Computed values

perovskite BaZrO3, (111) film at 0% biaxial strain, space group C2/c, pseudocubic axes a ≤ b ≤ c, single domain at 0 K and fixed strain by LDA (remark: not checked against measurements; its symmetry isn't settled) => secant permittivity along the film normal between ±1 MV/cm 47.7, out-of-plane induced polarization at 1 MV/cm 4.13 μC/cm², dielectric energy storage density under a field of 1 MV/cm perpendicular to the film 2.08 J/cm³
KNbO3 crystallized in a perovskite lattice, (001) film at +2% biaxial strain, space group Amm2, pseudocubic axes a ≤ b, single domain at 0 K and fixed strain by r2SCAN+rVV10 with PBEsol's Born charges and ε∞ (remark: this method missed its lab check; the cell is polar, so this may be a frozen ferroelectric's response) => secant permittivity along the film normal between ±1 MV/cm 93.1, out-of-plane induced polarization at 1 MV/cm 8.15 μC/cm², dielectric energy storage density under a field of 1 MV/cm perpendicular to the film 3.87 J/cm³
anatase TiO2 with 4 Ta_Ti + 1 Ti vacancy per 12 f.u., space group P1, lowest-energy configuration sampled, fully relaxed at zero pressure, a ≤ b in the parent anatase frame, single domain, strain held fixed, 0 K by PBEsol (remark: the same calculation in r2SCAN+rVV10 missed its lab check) => ΔD/(ε_0 ΔE) along b between E = ±1 MV/cm 59.0, electric-field-induced polarisation at 1 MV/cm along the stiffer of +b and −b 4.92 μC/cm², stored energy density at 1 MV/cm along the b axis for the stiffer field polarity 2.39 J/cm³, b-axis polarization induced by a 1 MV/cm field of the softer polarity 5.36 μC/cm², energy storage density at 1 MV/cm along b, in the softer direction 2.68 J/cm³
r-TiO2 (rutile phase), (110) film at +0.5% biaxial strain, space group Imma, the ideal rutile cell's axes a ≤ b, single domain at 0 K and fixed strain by LDA (remark: the same calculation in r2SCAN+rVV10 missed its lab check; its symmetry isn't settled; undoped rutile TiO2 comes out much too soft) => secant permittivity along the film normal between ±1 MV/cm 149, out-of-plane induced polarization at 1 MV/cm 13.13 μC/cm², dielectric energy storage density under a field of 1 MV/cm perpendicular to the film 6.13 J/cm³
perovskite cell of 8 SrHfO3 units with co-substitution of 1 Hf by Ga and 1 O by F, 0 K clamped monodomain response, lowest-energy atomic arrangement found, zero-stress geometry in P1, axes a_pc ≤ b_pc ≤ c_pc by PBEsol (remark: not checked against measurements) => ε_r along c between E = −1 and +1 MV/cm 30.5, P(1 MV/cm) − P(0) along c in the stiffer sense 2.61 μC/cm², charged energy density at 1 MV/cm along c, in the less polarisable sense 1.30 J/cm³, field-induced polarisation along c at 1 MV/cm, softer sense 2.62 μC/cm², stored energy density at 1 MV/cm along c (softer field polarity) 1.31 J/cm³
a (111) superlattice of perovskite SrTiO3 and CaHfO3, 1 and 1 cation planes in turn, stress-free, space group Pc, pseudocubic axes a ≤ b ≤ c, single domain at 0 K and fixed strain by PBEsol (remark: the same calculation in r2SCAN+rVV10 missed its lab check; the cell is polar, so this may be a frozen ferroelectric's response; omits the quantum motion that keeps real SrTiO3 non-polar) => secant permittivity along the layer normal between ±1 MV/cm 51.8, polarization induced by 1 MV/cm (normal to the layers, in the stiffer sense) 4.37 μC/cm², energy density stored at 1 MV/cm (normal to the layers, in the stiffer sense) 2.16 J/cm³, polarization induced by 1 MV/cm (normal to the layers, in the softer sense) 4.62 μC/cm², energy density stored at 1 MV/cm (normal to the layers, in the softer sense) 2.33 J/cm³
perovskite CaTiO3 with 1 Ti vacancy and 2 O vacancies in 8 formula units, lowest arrangement found, stress-free, space group P1, pseudocubic axes a ≤ b ≤ c, single domain at 0 K and fixed strain by r2SCAN+rVV10 with PBEsol's Born charges and ε∞ (remark: this method missed its lab check; the cell is polar, so this may be a frozen ferroelectric's response; r2SCAN+rVV10 overestimates undoped CaTiO3's permittivity) => ε_r along c between E = −1 and +1 MV/cm 75.9, P(1 MV/cm) − P(0) along c in the stiffer sense 6.45 μC/cm², charged energy density at 1 MV/cm along c, in the less polarisable sense 2.92 J/cm³, field-induced polarisation along c at 1 MV/cm, softer sense 6.80 μC/cm², stored energy density at 1 MV/cm along c (softer field polarity) 2.99 J/cm³
rutile cell of 8 TiO2 formula units with substitution of 1 Pb for Ti and 2 F for O, minimum-energy arrangement among those tried, cell and ions relaxed to zero stress, Imm2, a ≤ b along the undistorted rutile axes, single-domain state, fixed cell, 0 K by LDA (remark: the same calculation in r2SCAN+rVV10 missed its lab check; undoped rutile TiO2 comes out much too soft) => ΔD/(ε_0 ΔE) along b between E = ±1 MV/cm 31.6, electric-field-induced polarisation at 1 MV/cm along the stiffer of +b and −b 2.70 μC/cm², stored energy density at 1 MV/cm along the b axis for the stiffer field polarity 1.35 J/cm³, b-axis polarization induced by a 1 MV/cm field of the softer polarity 2.72 μC/cm², energy storage density at 1 MV/cm along b, in the softer direction 1.36 J/cm³